Computed values

crystal  space group  theory  result
Al₃CuLa  Fmm2, #42  rev-vdW-DF2  D(E) averaged from about 0.4 eV below to about 0.4 eV above E_F 0.306 states/eV per atom
H₆Rb₂Si  Fm3̄m, #225  r2SCAN  electron band mass 0.45 m_0